Compound, Symmetry, Case, Method, Remark, Result
Ca1 Ir1 O6 Sr2, P21/c, at 300 K, r²SCAN, -, phononic part of the thermal conductivity 3.0 W/m-K; isotopically pure lattice thermal conductivity 3.0 W/m-K; lattice thermal conductivity κL for 100 nm grains 2.2 W/m-K; lattice thermal diffusivity 1.2 mm²/s; isochoric volumetric heat capacity 2.43 MJ/(m³ K); heat-capacity-weighted anharmonic phonon linewidth as a percentage of frequency 2.7
Cd1 Cu2 Se4 Si1, Pmn21, -, r²SCAN, -, "frequency ω of the strongest infrared-active mode 384 cm-1; maximum IR mode intensity 342 km/mol; sum of infrared (IR) band intensities 1370 km/mol; ωLO,max 423 cm-1"
SrCa2N2, P-3m1, holes, r2SCAN+SOC, -, maximum PF/τ at 300 K 19 ×10¹⁰ W/(m K² s); maximum PF/τ at 600 K 41 ×10¹⁰ W/(m K² s); maximum PF/τ at 900 K 51 ×10¹⁰ W/(m K² s)
B1 Br1 Eu2 N2, R-3m, at 300 K, r²SCAN, -, median speed of heat-carrying phonons along the lowest-κ direction 1.2 km/s; κ-weighted median phonon lifetime for transport along the least conductive direction 13 ps
Al1 Cu1 La2 S5, Cmc21, -, r²SCAN, -, specific heat at constant volume at 298 K 0.387 J g⁻¹ K⁻¹
Ag1 Cu2 Se4 V1, P-42m, at 300 K, r²SCAN, -, phononic part of the thermal conductivity 3.6 W/m-K; isotopically pure lattice thermal conductivity 3.6 W/m-K; lattice thermal conductivity κL for 100 nm grains 1.8 W/m-K; lattice thermal diffusivity 2.2 mm²/s; isochoric volumetric heat capacity 1.62 MJ/(m³ K); heat-capacity-weighted anharmonic phonon linewidth as a percentage of frequency 2.2
Bi7 O18 Ta3, P1, -, r²SCAN, -, "RI for light linearly polarised in the direction θ = 26° (from z), φ = −175° (from x) 2.312; RI for light linearly polarised in the direction θ = 86° (from z), φ = −78° (from x) 2.410; RI for light linearly polarised in the direction θ = 64° (from z), φ = 14° (from x) 2.421"
La2MgPtO6, P21/c, -, r²SCAN, -, "ωLO,max 676 cm-1"
P3 Ru1, P-1, electron transport, HSE06+SOC, -, absolute Seebeck coefficient S(T = 600 K) at doping level N = 1e+18 cm⁻³ -642 uV/K; absolute Seebeck coefficient S(T = 600 K) at doping level N = 1e+19 cm⁻³ -445 uV/K; absolute Seebeck coefficient S(T = 600 K) at doping level N = 1e+20 cm⁻³ -254 uV/K; absolute Seebeck coefficient S(T = 600 K) at doping level N = 1e+21 cm⁻³ -97 uV/K
aluminum arsenite, R-3, at 300 K, r2SCAN+rVV10, -, frequency ω at which the normalized cumulative κL of 100 nm grains reaches 50% 102 cm-1; frequency ω at which the normalized cumulative κL of 100 nm grains reaches 90% 314 cm-1
In2S3, Cmc21, holes, HSE06+SOC, -, maximum PF/τ at 300 K 37 ×10¹⁰ W/(m K² s); maximum PF/τ at 600 K 68 ×10¹⁰ W/(m K² s); maximum PF/τ at 900 K 82 ×10¹⁰ W/(m K² s)
barium germanate, P212121, -, r²SCAN, -, dν/dP of the highest-wavenumber mode 0.7 cm-1/GPa; −∂ln ν/∂ln V for the topmost phonon mode 0.04; min. Grüneisen γ (modes ≥ 50 cm-1) 0.04; bulk modulus 55 GPa
double perovskite Ca2ScOsO6, -, at 600 K, r²SCAN, -, heat-carrier mean free path (median) 18 nm; κ-weighted median phonon speed 3.5 km/s; median heat-carrier lifetime 4.6 ps
Cu2 In1 Tm2, P4/mbm, -, r²SCAN, without LO-TO splitting, highest-frequency Γ mode without LO–TO splitting 190 cm-1
Hg1 Mg1 Se2, P1, -, r2SCAN+rVV10, -, magnesium phonon band centre 233 cm-1; mercury phonon band centre 61 cm-1; selenium phonon band centre 136 cm-1
Be1 La3 S7 Sc1, P63, at 600 K, r²SCAN, -, phonon frequency below which 50% of the heat is carried 38 cm-1; phonon frequency below which 90% of the heat is carried 202 cm-1
Mg1 N5 Zr4, I4/m, -, r²SCAN, -, rms thermal displacement of Mg atoms parallel to c at 298 K 0.069 Å; rms thermal displacement of Mg atoms normal to the c axis at 298 K 0.067 Å; rms thermal displacement of Zr atoms parallel to c at 298 K 0.052 Å; rms thermal displacement of Zr atoms normal to the c axis at 298 K 0.052 Å; rms thermal displacement of N atoms parallel to c at 298 K 0.061 Å; rms thermal displacement of N atoms normal to the c axis at 298 K 0.061 Å
Cu1 F6 V1, P-1, -, HSE, -, optical dielectric constant 2.62; refractive index 1.62; n_max − n_min 0.052; electronic zero-frequency reflectivity R(0) 0.056; clamped-ion polarisability 8.11 Å³ per formula unit
ScCuSi, Pnma, holes, r2SCAN+SOC, "The undoped crystal's own electrons and holes change the coefficient by 10 μV/K or more up to 10²¹ per cm³ at 300 K, up to 10²¹ at 600 K and up to 10²¹ at 900 K, and the second set's often at heavier doping and lower temperature too. Those values hang on the overlap, and on giving electrons and holes the same relaxation time. r2SCAN can close a real gap. HSE06 gives these bands no gap", absolute Seebeck coefficient S(T = 300 K) at doping level N = 1e+18 cm⁻³ 9 uV/K; absolute Seebeck coefficient S(T = 300 K) at doping level N = 1e+19 cm⁻³ 9 uV/K; absolute Seebeck coefficient S(T = 300 K) at doping level N = 1e+20 cm⁻³ 9 uV/K; absolute Seebeck coefficient S(T = 300 K) at doping level N = 1e+21 cm⁻³ 11 uV/K
Na4Ga3Ge3O12Br, P-43n, -, r²SCAN, -, 1D u_rms(Na) at 298 K 0.133 Å; 1D u_rms(Ga) at 298 K 0.092 Å; 1D u_rms(Ge) at 298 K 0.088 Å; 1D u_rms(O) at 298 K 0.117 Å; 1D u_rms(Br) at 298 K 0.158 Å
Ca1 F6 Ir1, R-3, -, HSE, -, optical dielectric constant 2.28; refractive index 1.51; n_max − n_min 0.018; electronic zero-frequency reflectivity R(0) 0.041; clamped-ion polarisability 8.54 Å³ per formula unit
Ag1 Hf1 In1 S4, Imma, -, r²SCAN, -, "ωLO,max 348 cm-1"
YAgOTe, P4/nmm, at 300 K, r²SCAN, -, median speed of heat-carrying phonons along the lowest-κ direction 1.6 km/s; κ-weighted median phonon lifetime for transport along the least conductive direction 7.9 ps
CaAl2Si2-type BaCd2As2, P-3m1, -, r2SCAN+rVV10, -, specific heat at constant volume at 298 K 0.237 J g⁻¹ K⁻¹